Computed values

Calculations on near-interface V_N, SiO2 on the polar faces of Al0.25Ga0.75N (3.2 Å inside Al0.25Ga0.75N from its N-polar (000-1) interface with SiO2 (interface 2), bonded to 2 Al and 2 Ga) with TASK (remark: one site in one model; includes a wider rearrangement of the stack; the same calculation in HSE06 missed its lab check) yield a +3/+2 CTL relative to the Al0.25Ga0.75N VBM of 0.81 eV.